Compound; System; Theory; Remark; Result
Si(001)-(2×1) with SB steps lacking rebonded edge atoms and H passivation away from the reaction site; reaction Si2H6(g) → Si2H5* + H* (dissociative adsorption) at two neighbouring atoms of a step's edge (bare Si and bare Si), 4.73 nm² supercell; r²SCAN+rVV10; not checked against measurements; "E_ads before reaction (negative = bound) -0.38 eV; energy of the product relative to the separated reactants -2.46 eV"
α-cristobalite SiO₂(101) surface with 4.9 single silanol groups/nm²; "reaction O-SiH(NMe2)2* + NH2 → O-SiH(NMe2)(NMeCH2)* + NH3 (hydrogen abstraction by a radical; following O-H* + SiH(NMe2)3 → O-SiH(NMe2)2* + HNMe2; the grafted Si is bonded to one O of the surface), cell area 1.63 nm²"; HSE06-D3(BJ)//r²SCAN+rVV10 with a CCSD(T) cluster correction; "not checked against measurements; no other adsorption site was searched"; adsorption energy E_ads of the reactant (negative = exothermic) -0.22 eV
bare silicon (001) wafer surface, 2×1 reconstructed; reaction Ge2H6(g) → Ge2H5* + H* (dissociative adsorption) at neighbouring atoms of two dimers in one row (bare Ge and bare Ge), 2.36 nm² supercell; RPBE//r²SCAN+rVV10; not checked against measurements; "E_ads before reaction (negative = bound) -0.04 eV; energy of the product relative to the separated reactants -0.91 eV; E(product, best site found) − E(separated reactants) -0.81 eV"
otherwise H-passivated Ge(001)-2×1 surface; reaction BH3(g) → BH2* + H* (dissociative adsorption) at the two atoms of one dimer (bare Ge and bare Ge), 2.56 nm² supercell; rev-vdW-DF2//r²SCAN+rVV10; not checked against measurements; E_ads before reaction (negative = bound) -1.24 eV
otherwise clean GaAs(110); "reaction AsH3(g) + CH3* → AsH2* + CH4(g) (exchange with a surface group; the molecule's H atom bonds to the surface group's C atom, and the rest of the molecule stays on the surface) at a surface Ga atom, a neighbouring As bears H, 1.35 nm² cell"; rev-vdW-DF2//r²SCAN+rVV10; not checked against measurements; "E_ads before reaction (negative = bound) -0.56 eV; reaction energy from separated reactants to separated products -0.61 eV; pre-desorption reaction energy, from separated reactants to adsorbed products -0.76 eV; ΔE_des of the gaseous product 0.15 eV"
(0001) face of beta-Si₃N₄ carrying 6.0 NH₂ and 6.0 NH groups per square nanometer; etch step (*N)2(*NH)Si(CF3) + HF(g) → (*N)2SiF(CF3) + *NH2 (HF breaking the Si-N back bond (to *NH)), cell area 1.50 nm²; HSE06-D3(BJ)//r²SCAN+rVV10 with a ωB97M-V cluster correction; not checked against measurements; "adsorption energy E_ads before reaction (negative = exothermic) -0.63 eV; E(product) − E(separated reactants) 1.32 eV"